Co in #194, sheared along [-12-10] on (10-10), cell otherwise free to relax by DFT-PBEsol (remark: not checked against measurements; the functionals may not fail in the same way) -> engineering shear strain at the peak stress 12.2 %
OsAl in Pm-3m, dissolved Sb, rich limits set by the pure elements or spontaneous vacancies, ignoring other compounds by PBEsol on r²SCAN geometries (remark: the same calculation in r2SCAN missed its lab check; this route is in doubt) -> equilibrium activation energy of diffusion by Os vacancies, from its most stable site (Os-rich) 4.97 eV, equilibrium activation energy of diffusion by Al vacancies, from its most stable site (Os-rich) 5.89 eV, equilibrium activation energy of diffusion by Os vacancies, from its most stable site (Al-rich) 3.63 eV, equilibrium activation energy of diffusion by Al vacancies, from its most stable site (Al-rich) 7.37 eV
*CH3OH → *CH3O + *H on CO*-precovered Rh(211), 9.4 CO* nm⁻², supercell area of 1.07 nm² by r²SCAN+rVV10//rev-vdW-DF2 (remark: the same calculation in rev-vdW-DF2 missed its lab check on clean surfaces' barriers; the layer rearranges into a higher form than its reference, and a lower one may exist; the slab's lower magnetic state isn't used) -> activation barrier from the adsorbed reactant 0.96 eV, reverse activation barrier from the separately adsorbed products 0.74 eV, energy of the transition state less that on the clean surface, both relative to the gas 0.44 eV
bare GaSb(110) surface, reaction Zn(C2H5)2(g) → ZnC2H5* + C2H5* (dissociative adsorption; ZnC2H5 goes to the Sb atom and C2H5 to the Ga atom) at two bonded surface atoms (bare Ga and bare Sb), 1.58 nm² supercell by transition-state theory on HSE06-D3(BJ)//r²SCAN+rVV10 (remark: r2SCAN+rVV10 missed its lab check on barriers) -> log10 of the rate constant of crossing the barrier in s⁻¹ (from the adsorbed state, 400 °C) 11.3, log10 of the rate constant of crossing the barrier in s⁻¹ (from the adsorbed state, 550 °C) 11.4, log10 of the rate constant of crossing the barrier in s⁻¹ (from the adsorbed state, 700 °C) 11.5
adsorbate-free Ru(0001), surface Ru atom (bonded to 9 Ru, and to W of the adsorbate; level with the adsorbate-free surface's top heavy atom) beside the adsorbed product of the step W(CO)6 → W(CO)5* + CO*, adsorbed at a surface density of 0.99 × 10¹⁴ per cm² by PBEsol ΔSCF on r²SCAN+rVV10 geometries (remark: its lab check passed, but had no case like this; the product may have lower forms) -> core-level Ru 3d5/2 binding energy (from the Fermi level, calibrated to one measured line) 279.70 eV, core-level Ru 3d5/2 binding-energy shift (relative to the substrate's own line) -0.30 eV
initially bare GaAs(110), after adsorbing 17.7 F per nm², 1.35 nm² cell by r²SCAN+rVV10 (remark: a rebuilt layer, which a real surface needn't reach; this method missed its lab check on level shifts) -> highest occupied level of the slab's upper half (relative to vacuum) -6.59 eV, lowest unoccupied level of the slab's upper half (relative to vacuum) -5.03 eV
a Se vacancy with added NH near the interface of amorphous HfO2 on monolayer WSe2, 1.6 Å into the monolayer WSe2 from interface 1 by HISS (remark: one site in one model; shallow levels aren't counted; the passivant doesn't stay bonded at the defect) -> stable charge with the Fermi level at the VBM of monolayer WSe2 0.00 e, stable charge with the Fermi level at the CBM of monolayer WSe2 -2 e
aqueous cleavage of the Si-O bond of Si(CH3)2-O in the ring Si(CH3)2O(SiH2O) (a cluster model of a low-k organosilicate) by F⁻, 1 M etchant, 3 more waters treated explicitly, associative channel by r²SCAN-D4/SMD//B3LYP-D4 (remark: this method missed its lab check; the change with temperature is unreliable) -> log10 of the Eyring rate per bond in s⁻¹ (80 °C, 1 mol/L of etchant) 6.5